r2SCAN meta-GGA run on cubic magnesium fluorozirconate finished: formation energy from the elements = -3.97 eV per atom
r2SCAN meta-GGA run on IrO9V3 [P-6c2] finished: formation energy from the elements = -2.14 eV per atom
r2SCAN meta-GGA run on Sr6Mn2TiGe3O18 [Cmmm] finished: formation energy from the elements = -2.67 eV per atom
r2SCAN meta-GGA run on AuTa3 [P4mm] finished: formation energy from the elements = -0.08 eV per atom
r2SCAN meta-GGA run on C8Pb5Zr12 [P6_3/mmc] finished: formation energy from the elements = -0.84 eV per atom
HSE06 hybrid DFT run on orthorhombic zinc silicon nitride [Pna2_1] finished: formation energy from the elements = -0.88 eV per atom
r2SCAN meta-GGA run on C2Ge2Nb2Ta [P6_3/mmc] finished: formation energy from the elements = -0.45 eV per atom
r2SCAN+rVV10 run on As3Lu3MgTe [P4/nmm] finished: formation energy from the elements = -1.51 eV per atom